Simulation summary

ordered Ga0.125Al0.875N in Cm, substitutional nickel impurity at the aluminum site, chemically ordered alloy, 2a site, 4 N neighbors, mean bond length 1.90 Å; r²SCAN; distance from the Ni atom to its nearest neighbour, N (charge -1): 2.00 Å; displacement of the Ni atom from the lattice site (charge -1): 0.04 Å; distance from the Ni atom to its nearest neighbour, N (charge -2): 2.00 Å; displacement of the Ni atom from the lattice site (charge -2): 0.29 Å
wurtzite InN in P63mc, Ni on In's site; HSE; distance from the Ni atom to its nearest neighbour, N (charge +3): 1.74 Å; displacement of the Ni atom from the lattice site (charge +3): 0.56 Å; distance from the Ni atom to its nearest neighbour, N (charge 0): 1.97 Å; displacement of the Ni atom from the lattice site (charge 0): 0.01 Å